PBEsol run on L12 YPt3, neutral V_Y, 32-site supercell finished: density of states within about 0.4 eV of the Fermi energy = 0.729 states/eV per atom
PET-OMAD-S (machine-learned potential) run on TiNbVN3 (space group C2) finished: atomic volume = 9.5 Å³ per atom
PBE run on BiSeCl (space group Pnma), (001) surface, 11.7 Å film (remark: doubtful: this method may have relaxed the cell to another structure than the given one) finished: mean NN distance = 2.825 angstrom, separation of the film's two opposite outermost atomic planes = 11.17 angstrom, minimum interatomic distance = 2.700 angstrom
PBE+D3(BJ) run on PbZnSeTe (space group R3m), two-dimensional crystal, 4-layer slab finished: cleavage energy = 0.35 J/m²